{"formula": "hexagonal Al1 Ba1 F2 Ga1 O3", "sg": "P6̄2c", "xc": "DFT-PBEsol", "computed min. direct gap [eV]": 4.048}
{"formula": "monoclinic ordered Ga₀.₅Al₀.₅NO₄", "sg": "C2", "xc": "DFT-PBE", "computed min. direct gap [eV]": 4.296}
{"formula": "rock-salt PbSe", "sg": "Fm3̄m", "case": "under biaxial strain of -1% in the (001) plane", "experiment": "unstrained PbSe (rocksalt, Fm-3m): smallest direct gap 0.29 eV (300 K)", "xc": "GW (G0W0 from LDA)", "computed min. direct gap [eV]": 0.361}
{"formula": "LiAu7O4", "sg": "C2/m", "xc": "PBE0@PBE", "computed min. direct gap [eV]": 2.056}
{"formula": "orthorhombic N2 O1 Si2", "sg": "Cmc2₁", "xc": "DFT (LDA)", "computed min. direct gap [eV]": 5.795}
{"formula": "SnZn3O4", "sg": "P3m1", "xc": "DFT-PBE", "computed min. direct gap [eV]": 0.484}
{"formula": "trigonal Ga1 In2 P3", "sg": "P3m1", "xc": "HSE06@PBE", "computed min. direct gap [eV]": 1.321}
{"formula": "tetragonal Ge1 Mg1 O2", "sg": "P4mm", "xc": "HSE06@PBE", "computed min. direct gap [eV]": 2.297}
{"formula": "tetragonal Hg1 P4", "sg": "P4₁2₁2", "xc": "DFT-PBEsol", "computed min. direct gap [eV]": 0.498}
{"formula": "AlBN2", "sg": "P3m1", "xc": "HSE06@PBE", "computed min. direct gap [eV]": 6.370}
{"formula": "orthorhombic ordered MgS₀.₂Se₀.₆Te₀.₂", "sg": "Imm2", "xc": "hybrid DFT (HSE06)", "computed min. direct gap [eV]": 2.890}
{"formula": "CsGaS₂-mC16", "sg": "C2/c", "case": "under uniaxial strain of +1% in the [010] direction, other dimensions fixed", "xc": "HSE06@PBE", "computed min. direct gap [eV]": 4.014}